Computed values

compound, symmetry, theory, net spin moment [μB per atom]
trigonal CoFe8Ga7Te8O48, #149, hybrid DFT (HSE06), 0.00